First-principles data

At the DFT-r2SCAN level, an O interstitial defect in niobium carbide [Fm-3m, No. 225] (O kicks out one C and occupies its site, H2O and H2 partial pressures of 1 bar each, neglecting compound formation) (remark: not checked against measurements; the defect's cell may have distorted, which slightly raises its energy) shows a log10 of the oxygen solubility (atoms per host atom) at 100 °C of -49.6, a log10 of the oxygen solubility (atoms per host atom) at 400 °C of -27.7 and a log10 of the oxygen solubility (atoms per host atom) at 800 °C of -17.4.